SrBe2P2 (I4/mmm) was studied in PET-OMat-S (machine-learned potential), where its lowest optical phonon at the zone centre (negative if imaginary) equals 95.72 cm⁻¹. triclinic Cu2TlAlS3Se (P1) was studied in PBEsol, where its shear modulus (Hill average) equals 26.47 GPa, its Young's modulus (Hill average) equals 70.86 GPa, its Poisson's ratio (Hill average) equals 0.339, its longitudinal speed of sound in a polycrystal equals 4.490 km/s, its transverse speed of sound in a polycrystal equals 2.218 km/s and its elastic Debye temperature equals 270.5 K. Within PET-OMAD-S (machine-learned potential), trigonal PbSi7 (P3m1) (remark: metallic, and in good metals electrons carry most of the heat; the lattice part leaves out scattering by electrons, so may be too high) is found to have a mean lattice thermal conductivity at 300 K of 15.26 W/(m K), a lattice thermal conductivity across the c axis at 300 K of 21.23 W/(m K), a lattice thermal conductivity along the c axis at 300 K of 3.320 W/(m K) and a mean lattice thermal conductivity at 300 K with a single isotope of each element of 15.80 W/(m K). Within PET-OMAD-S (machine-learned potential), monoclinic ordered Ge0.125Si0.875 (Cm) (-1.6% biaxial strain in the (001) plane) is found to have an energy relative to the unstrained cell of 5.025 meV/atom and a mean in-plane stress, positive in tension of -2.545 GPa. Si2AsN3 (P21) was studied in r²SCAN, where its volume equals 12 Å³/atom. Within PBEsol, orthorhombic VWAl (Cmcm) is found to have a bulk modulus of 206 GPa. Rh2O3(II)-type In2O3 was studied in r²SCAN, where its lowest optical phonon at the zone centre (negative if imaginary) equals 95.95 cm⁻¹, its mean electronic relative permittivity equals 4.678 and its long-wavelength refractive index (mean over directions) equals 2.163. When In2O3 (Ia-3) is measured, the refractive index is 2.043 (single crystal, at 800 nm). When In2O3 (bixbyite, Ia-3) is measured, the electronic permittivity is 4.6. Within PET-OMat-S (machine-learned potential), trigonal CaZn5P4 (P-3m1) is found to have a volume of 18 Å³/atom.